Formula  Symmetry  Case  Theory  Remark  Result  experiment
CuFeOSe  P4/nmm  in the CuFeOS lattice  SCAN  -  density of states within about 0.2 eV of the Fermi level 0.453 states/eV per atom; spin polarisation near the Fermi level -36.18 %; largest spin moment on one atom 3.793 μB  -
IrNi2Cu2  R-3m  in the CoNi2Cu2 lattice  r2SCAN meta-GGA  -  density of states within about 0.2 eV of the Fermi level 0.904 states/eV per atom  -
IrCoNi2Si4  Pm  -1.2% (001) biaxial strain  DFT (PBE)  -  density of states within about 0.2 eV of the Fermi level 0.357 states/eV per atom; energy relative to the unstrained cell 3.583 meV/atom; mean in-plane stress, positive in tension -3.824 GPa  -
Hf2Nb3N5  P-6m2  -  r²SCAN+rVV10  -  density of states within about 0.2 eV of the Fermi level 0.333 states/eV per atom  -
AuCoAs  P-62m  pressure: 5 GPa  DFT (PBE)  -  density of states within about 0.2 eV of the Fermi level 0.942 states/eV per atom; spin polarisation near the Fermi level -58.77 %; largest spin moment on one atom 0.951 μB  -
RuFe5Pt2  Cmmm  +2.25% [100]/[010] shear strain  WC  -  density of states within about 0.2 eV of the Fermi level 1.392 states/eV per atom; spin polarisation near the Fermi level -0.98 %; largest spin moment on one atom 2.706 μB  -
SrGeTeSe6  P312  -  DFT-LDA  doubtful  density of states within about 0.2 eV of the Fermi level 0.453 states/eV per atom  -
ordered GeS0.5Se1.5  P3m1  -  PBE+D3(BJ)  -  density of states within about 0.2 eV of the Fermi level 0.215 states/eV per atom  -
TaWAl4  Cmmm  in the TaWSi4 lattice  DFT (PBE)  -  density of states within about 0.2 eV of the Fermi level 0.902 states/eV per atom  -
VTaCSi  R3m  -  DFT (PBE)  -  density of states within about 0.2 eV of the Fermi level 0.899 states/eV per atom; mean Fermi velocity 3.495 10⁵ m/s  -
Co2PdNi2  R-3m  -  DFT (PBE)  -  density of states within about 0.2 eV of the Fermi level 1.210 states/eV per atom; spin polarisation near the Fermi level -73.48 %; largest spin moment on one atom 1.788 μB  -
HFeO2  Cmcm  -  DFT-LDA  -  density of states within about 0.2 eV of the Fermi level 0.660 states/eV per atom; spin polarisation near the Fermi level -96.78 %; largest spin moment on one atom 0.854 μB  HFeO2 (goethite, Pnma): ordered moment 3.8 μB (for Fe)
BaRu2Bi2  I4/mmm  -  DFT (PBE)  -  density of states within about 0.2 eV of the Fermi level 0.404 states/eV per atom; Drude plasma energy (mean over directions) 2.237 eV; Drude plasma energy (in the basal plane) 2.028 eV; Drude plasma energy (along c) 2.605 eV; resistivity times mean free path, ρλ (mean over directions) 38.43 10⁻¹⁶ Ω m²; resistivity times mean free path, ρλ (in the basal plane) 43.74 10⁻¹⁶ Ω m²  -
Au3Sn  P-6m2  pressure: 5 GPa  LAK  -  density of states within about 0.2 eV of the Fermi level 0.289 states/eV per atom; mean Fermi velocity 12.19 10⁵ m/s  -
VTa2NbC4  Pmm2  ε_[100] = -1.5%, uniaxial  r²SCAN+rVV10  doubtful: the average over energy may be far from the value at the Fermi level itself, and can even change the other way  density of states within about 0.2 eV of the Fermi level 0.392 states/eV per atom  -
nickeline (NiAs)  P63/mmc  -1.6% biaxial strain in the (0001) plane  DFT (PBE)  -  density of states within about 0.2 eV of the Fermi level 0.546 states/eV per atom; energy relative to the unstrained cell 5.071 meV/atom; mean in-plane stress, positive in tension -3.668 GPa  -
Sb2S2Te  I4/mmm  -  PBE+D3(BJ)  doubtful  density of states within about 0.2 eV of the Fermi level 0.137 states/eV per atom  -
LiPtCd2  Fm-3m  in the LiPtGa2 lattice  WC  -  density of states within about 0.2 eV of the Fermi level 0.275 states/eV per atom; mean Fermi velocity 11.75 10⁵ m/s  -
PdPtSn2  Pmn21  +1.5% [010]/[100] shear strain  DFT (PBEsol)  -  density of states within about 0.2 eV of the Fermi level 0.249 states/eV per atom; energy relative to the unstrained cell 1.093 meV/atom; shear stress 1.210 GPa  -
ordered Fe3Ge0.5Si0.5  P4/mmm  -1% (001) biaxial strain  DFT (PBE)  -  density of states within about 0.2 eV of the Fermi level 0.728 states/eV per atom; spin polarisation near the Fermi level -61.85 %; largest spin moment on one atom 2.156 μB; energy relative to the unstrained cell 1.329 meV/atom; mean in-plane stress, positive in tension -1.847 GPa  -
ordered Sn0.75Ge0.25  C2/m  ε_[100] = +1.5%, uniaxial  DFT (PBEsol)  -  density of states within about 0.2 eV of the Fermi level 0.466 states/eV per atom; energy relative to the unstrained cell 1.401 meV/atom; uniaxial stress, positive in tension 1.184 GPa  -
Nb2VRe  P2/m  -  r2SCAN meta-GGA  -  density of states within about 0.2 eV of the Fermi level 0.741 states/eV per atom; mean Fermi velocity 5.140 10⁵ m/s  -
ordered TiSi0.5Ge1.5  C2  +1% strain along the [001] axis, no transverse cell relaxation  DFT (PBE)  -  density of states within about 0.2 eV of the Fermi level 0.378 states/eV per atom; energy relative to the unstrained cell 1.105 meV/atom; uniaxial stress, positive in tension 2.781 GPa  -
PtPd2  I4/mmm  in the PtNi2 lattice  DFT (PBE)  -  density of states within about 0.2 eV of the Fermi level 1.425 states/eV per atom; mean Fermi velocity 4.050 10⁵ m/s  -
Si2GeC  P-4m2  +1.6% strain along the [110] axis, no transverse cell relaxation  rSCAN  -  density of states within about 0.2 eV of the Fermi level 0.168 states/eV per atom; mean Fermi velocity 4.767 10⁵ m/s  -
NiAl2B6  C2/m  -  DFT (PBEsol)  -  density of states within about 0.2 eV of the Fermi level 0.225 states/eV per atom  -
GaBiO2Te  I4mm  in the ScBiO2Te lattice  r2SCAN meta-GGA  -  density of states within about 0.2 eV of the Fermi level 0.221 states/eV per atom  -
FeO  Fm-3m  -1% biaxial strain in the (001) plane  DFT (PBEsol)  doubtful  density of states within about 0.2 eV of the Fermi level 0.668 states/eV per atom  -
NbSi4C3Ge2  P3m1  at 6 GPa  DFT (PBEsol)  -  density of states within about 0.2 eV of the Fermi level 0.369 states/eV per atom  -
alpha-AuSe  -  initial space group C2/m, form 2  DFT (PBE)  -  density of states within about 0.2 eV of the Fermi level 0.170 states/eV per atom  -
TaWCN  Pmm2  -  DFT (PBE)  -  density of states within about 0.2 eV of the Fermi level 0.123 states/eV per atom  -
Cd2OSe  R-3m  -  DFT (PBE)  -  density of states within about 0.2 eV of the Fermi level 0.160 states/eV per atom; mean Fermi velocity 3.130 10⁵ m/s  -